{"formula": "GaZr3C2", "sg": "P63/mmc", "xc": "r2SCAN", "states at the Fermi level per eV per atom of its element (Zr 4d)": 0.36, "states at the Fermi level per eV per atom of its element (Ga 4s)": 0.025, "states at the Fermi level per eV per atom of its element (Ga 4p)": 0.22, "states at the Fermi level per eV per atom of its element (C 2p)": 0.045}